[HSEsol] monoclinic CaVAs2O8(100) slab (C2/m, monoclinic), film thickness 4.0 Å: computed E_gap = 0.3 eV
[HSE06] rhombohedral CdInSbSe(11-20) slab (R3m, rhombohedral), film thickness 13.4 Å: computed E_gap = 1.3 eV